We ran DFT (r2SCAN) on In_i near the a-Al2O3/a-InGaZn4O7 interface (on the amorphous InGaZn4O7 side of interface 2 at 1.6 Å, 5 O neighbours in the +3 state and 4 O + 1 Zn in the +1 state) (remark: one site in one model; shallow levels aren't counted; includes a wider rearrangement of the stack; the defect moves or rebonds away from this site; its depth differs with its charge) and found that its lowest-formation-energy charge state across the whole amorphous InGaZn4O7 band gap is 3 e.